Calculated properties

HISS predicts that F on O's site next to Hf on Si's site in alpha-quartz SiO2 (P3221) (net spin 1 μB at charge 0 and 0 μB at charge -1, in a metastable form at charge 0) (remark: one charge is never the lowest (negative U); it has rearranged away from the named sites; such values missed their lab check) has a reorganization energy in charge state 0, from the optimized geometry of charge state -1 of 2.04 eV and a reorganization energy in charge state -1, from the optimized geometry of charge state 0 of 3.37 eV.

r2SCAN gives the C_{Si}–Cl_{C} center in 4H-SiC (on the hexagonal site of C and the quasi-cubic site of Si, net spin 0 μB at charge +1 and 1 μB at charge 0) (remark: depends on the cell's size; such values missed their lab check) a reorganization energy in charge state +1, from the optimized geometry of charge state 0 of 0.72 eV, a mean number of phonons emitted (Huang–Rhys factor) on relaxing in charge state +1 from the charge 0 geometry of 13, an effective phonon energy ħΩ in charge state +1, along the +1/0 configuration coordinate of 51 meV, an effective phonon energy ħΩ in charge state 0, along the +1/0 configuration coordinate of 46 meV and a luminescence band width at 0 K for capture of a hole by the defect with charge 0 of 0.46 eV.

DD-r2SCAN gives the Zn_{Ga}–Vac_{Ga} center in α-GaN (net spin 3 μB at charge -1 and 2 μB at charge -2) (remark: the spin is unsure; the pair isn't bound at some charges; such values missed their lab check) a reorganization energy in charge state -1, from the optimized geometry of charge state -2 of 0.52 eV, a mean number of phonons emitted (Huang–Rhys factor) on relaxing in charge state -1 from the charge -2 geometry of 12, an effective phonon energy ħΩ in charge state -1, along the -1/-2 configuration coordinate of 35 meV, a reorganization energy in charge state -2, from the optimized geometry of charge state -1 of 0.62 eV, a mean number of phonons emitted (Huang–Rhys factor) on relaxing in charge state -2 from the charge -1 geometry of 14 and an effective phonon energy ħΩ in charge state -2, along the -1/-2 configuration coordinate of 37 meV.

r2SCAN predicts that the B_{Ge}–N_{Ge} center in α-Ge (net spin 2 μB at charge -2 and 1 μB at charge -3) (remark: one charge is never the lowest (negative U); the spin is unsure; a lower electronic state was found; it has rearranged away from the named sites; the pair isn't bound at some charges; one charge would lose its carrier to a band; from an extrapolated curve; such values missed their lab check) has a reorganization energy in charge state -3, from the optimized geometry of charge state -2 of 0.07 eV and a mean number of phonons emitted (Huang–Rhys factor) on relaxing in charge state -3 from the charge -2 geometry of 5.5.

HISS predicts that the C_{O}–Vac_{O} center in alpha-Al₂O₃ (R-3c, No. 167) (net spin 0 μB at charge +2 and 1 μB at charge +1, in a metastable form at charge +2) (remark: a lower electronic state was found; such values missed their lab check) has a reorganization energy in charge state +2, from the optimized geometry of charge state +1 of 1.46 eV and a reorganization energy in charge state +1, from the optimized geometry of charge state +2 of 3.64 eV.

HISS predicts that the Se_{Si}–Sn_{Si} center in diamond cubic Si (net spin 1 μB at charge +1 and 0 μB at charge 0) (remark: such values missed their lab check) has a reorganization energy in charge state +1, from the optimized geometry of charge state 0 of 0.02 eV, a mean number of phonons emitted (Huang–Rhys factor) on relaxing in charge state +1 from the charge 0 geometry of 0.52, an effective phonon energy ħΩ in charge state +1, along the +1/0 configuration coordinate of 34 meV, a reorganization energy in charge state 0, from the optimized geometry of charge state +1 of 0.02 eV, a mean number of phonons emitted (Huang–Rhys factor) on relaxing in charge state 0 from the charge +1 geometry of 0.50 and an effective phonon energy ħΩ in charge state 0, along the +1/0 configuration coordinate of 33 meV.

DD-r2SCAN gives interstitial O in wurtzite AlN (P63mc) (net spin 1 μB at charge -1 and 0 μB at charge -2, in a metastable form at charge -2) (remark: one charge is never the lowest (negative U); such values missed their lab check) a reorganization energy in charge state -1, from the optimized geometry of charge state -2 of 1.65 eV and a reorganization energy in charge state -2, from the optimized geometry of charge state -1 of 1.90 eV.

r2SCAN predicts that B_{N} in hexagonal BN (net spin 1 μB at charge +1 and 0 μB at charge 0) (remark: from an extrapolated curve; such values missed their lab check) has a reorganization energy in charge state +1, from the optimized geometry of charge state 0 of 0.63 eV.

DD-r2SCAN predicts that the F_{O}–Hᵢ center in ordered Hf₀.₅Zr₀.₅O₂ (Pc, No. 7) (on the O site with 1 Hf + 2 Zr neighbours at a mean 2.11 Å, net spin 0 μB at charge +2 and 1 μB at charge +1) (remark: one charge is never the lowest (negative U); the pair isn't bound at some charges; such values missed their lab check) has a reorganization energy in charge state +2, from the optimized geometry of charge state +1 of 1.09 eV, a mean number of phonons emitted (Huang–Rhys factor) on relaxing in charge state +2 from the charge +1 geometry of 23, an effective phonon energy ħΩ in charge state +2, along the +2/+1 configuration coordinate of 41 meV and an effective phonon energy ħΩ in charge state +1, along the +2/+1 configuration coordinate of 37 meV.

r2SCAN gives Cd_{Sn} in cassiterite (SnO₂) (net spin 1 μB at charge -1 and 0 μB at charge -2) (remark: such values missed their lab check) a reorganization energy in charge state -1, from the optimized geometry of charge state -2 of 0.50 eV, a mean number of phonons emitted (Huang–Rhys factor) on relaxing in charge state -1 from the charge -2 geometry of 9.3, an effective phonon energy ħΩ in charge state -1, along the -1/-2 configuration coordinate of 39 meV, a reorganization energy in charge state -2, from the optimized geometry of charge state -1 of 0.59 eV, a mean number of phonons emitted (Huang–Rhys factor) on relaxing in charge state -2 from the charge -1 geometry of 11 and an effective phonon energy ħΩ in charge state -2, along the -1/-2 configuration coordinate of 42 meV.

HSE06 predicts that the F_{O}–Lu_{Hf} center in monoclinic HfO₂ (P2₁/c, No. 14) (on the O site with 3 Hf neighbours at a mean 2.08 Å, net spin 1 μB at charge +1 and 0 μB at charge 0) (remark: from an extrapolated curve; such values missed their lab check) has a reorganization energy in charge state +1, from the optimized geometry of charge state 0 of 1.00 eV and a mean number of phonons emitted (Huang–Rhys factor) on relaxing in charge state +1 from the charge 0 geometry of 32.

HSE06 gives Vac_{S} in cubic ZnS (net spin 0 μB at charge +2 and 1 μB at charge +1) (remark: one charge is never the lowest (negative U); such values missed their lab check) a reorganization energy in charge state +2, from the optimized geometry of charge state +1 of 1.11 eV, a mean number of phonons emitted (Huang–Rhys factor) on relaxing in charge state +2 from the charge +1 geometry of 87, an effective phonon energy ħΩ in charge state +2, along the +2/+1 configuration coordinate of 12 meV, a reorganization energy in charge state +1, from the optimized geometry of charge state +2 of 0.94 eV, a mean number of phonons emitted (Huang–Rhys factor) on relaxing in charge state +1 from the charge +2 geometry of 71 and an effective phonon energy ħΩ in charge state +1, along the +2/+1 configuration coordinate of 12 meV.

r2SCAN gives Hg_{Ti} in rutile TiO₂ (net spin 0 μB at charge +2 and 1 μB at charge +1) (remark: one charge is never the lowest (negative U); depends on the cell's size; such values missed their lab check) a reorganization energy in charge state +2, from the optimized geometry of charge state +1 of 0.69 eV, a mean number of phonons emitted (Huang–Rhys factor) on relaxing in charge state +2 from the charge +1 geometry of 12, an effective phonon energy ħΩ in charge state +2, along the +2/+1 configuration coordinate of 45 meV, a reorganization energy in charge state +1, from the optimized geometry of charge state +2 of 0.86 eV, a mean number of phonons emitted (Huang–Rhys factor) on relaxing in charge state +1 from the charge +2 geometry of 16 and an effective phonon energy ħΩ in charge state +1, along the +2/+1 configuration coordinate of 47 meV.

HSE06 gives K_{Ga} in beta-Ga₂O₃ (C2/m, No. 12) (on the Ga site with 4 O neighbours at a mean 1.84 Å, net spin 4 μB at charge +2 and 3 μB at charge +1, in a metastable form at charge +1) (remark: the same atoms are lower as another defect; the spin is unsure; from an extrapolated curve; such values missed their lab check) a reorganization energy in charge state +2, from the optimized geometry of charge state +1 of 1.06 eV and a mean number of phonons emitted (Huang–Rhys factor) on relaxing in charge state +2 from the charge +1 geometry of 28.

r2SCAN gives Nb_{Mg} in B1 MgO (net spin 1 μB at charge +2 and 2 μB at charge +1) (remark: such values missed their lab check) a reorganization energy in charge state +2, from the optimized geometry of charge state +1 of 1.19 eV, a mean number of phonons emitted (Huang–Rhys factor) on relaxing in charge state +2 from the charge +1 geometry of 14, an effective phonon energy ħΩ in charge state +2, along the +2/+1 configuration coordinate of 79 meV, a reorganization energy in charge state +1, from the optimized geometry of charge state +2 of 1.25 eV, a mean number of phonons emitted (Huang–Rhys factor) on relaxing in charge state +1 from the charge +2 geometry of 15 and an effective phonon energy ħΩ in charge state +1, along the +2/+1 configuration coordinate of 77 meV.

HISS predicts that Al_{Ti} in tetragonal SrTiO₃ (I4/mcm, No. 140) (net spin 2 μB at charge +1 and 1 μB at charge 0) (remark: one charge is never the lowest (negative U); depends on the cell's size; may include a distortion of the host itself; from an extrapolated curve; such values missed their lab check) has a reorganization energy in charge state +1, from the optimized geometry of charge state 0 of 1.32 eV and a mean number of phonons emitted (Huang–Rhys factor) on relaxing in charge state +1 from the charge 0 geometry of 31.

HSE06 predicts that the B_{Si}–C_{Si} center in β-Si₃N₄ (net spin 0 μB at charge -1 and 1 μB at charge -2) (remark: the pair isn't bound at some charges; from an extrapolated curve; such values missed their lab check) has a reorganization energy in charge state -2, from the optimized geometry of charge state -1 of 2.33 eV and a mean number of phonons emitted (Huang–Rhys factor) on relaxing in charge state -2 from the charge -1 geometry of 51.

DD-r2SCAN gives Sr_{Zr} in monoclinic ZrO₂ (net spin 0 μB at charge 0 and 1 μB at charge -1, in a metastable form at charge 0) (remark: a lower electronic state was found; one charge is never the lowest (negative U); from an extrapolated curve; such values missed their lab check) a reorganization energy in charge state -1, from the optimized geometry of charge state 0 of 4.22 eV and a mean number of phonons emitted (Huang–Rhys factor) on relaxing in charge state -1 from the charge 0 geometry of 110.

r2SCAN predicts that Vac_{Zn} in zinc-blende ZnSe (net spin 1 μB at charge +1 and 0 μB at charge 0) (remark: the same atoms are lower as another defect; the spin is unsure; one charge would lose its carrier to a band; depends on the cell's size; such values missed their lab check) has a reorganization energy in charge state +1, from the optimized geometry of charge state 0 of 0.09 eV, a mean number of phonons emitted (Huang–Rhys factor) on relaxing in charge state +1 from the charge 0 geometry of 4.7, an effective phonon energy ħΩ in charge state +1, along the +1/0 configuration coordinate of 11 meV, a reorganization energy in charge state 0, from the optimized geometry of charge state +1 of 0.11 eV, a mean number of phonons emitted (Huang–Rhys factor) on relaxing in charge state 0 from the charge +1 geometry of 5.4 and an effective phonon energy ħΩ in charge state 0, along the +1/0 configuration coordinate of 14 meV.

DD-r2SCAN gives a vanadium dopant on a hafnium site in zircon-type HfSiO₄ (net spin 0 μB at charge +1 and 1 μB at charge 0) (remark: such values missed their lab check) a reorganization energy in charge state +1, from the optimized geometry of charge state 0 of 0.86 eV, a mean number of phonons emitted (Huang–Rhys factor) on relaxing in charge state +1 from the charge 0 geometry of 18, an effective phonon energy ħΩ in charge state +1, along the +1/0 configuration coordinate of 39 meV, a reorganization energy in charge state 0, from the optimized geometry of charge state +1 of 0.93 eV, a mean number of phonons emitted (Huang–Rhys factor) on relaxing in charge state 0 from the charge +1 geometry of 19 and an effective phonon energy ħΩ in charge state 0, along the +1/0 configuration coordinate of 40 meV.